crystal & symmetry & system & method & result \\
\hline
MgAl$_2$Se$_4$ & No. 166 & - & r2SCAN+rVV10 & shortest Al–Se bond length 2.29 Å; shortest Mg–Se bond length 2.66 Å \\
Ba$_6$Mg$_{23}$ & No. 225 & pair of Ba_Mg and Mg_Ba antisite defects, charge: 0 & r2SCAN meta-GGA & ΔE for site exchange of a nearby atom pair 1.38 eV \\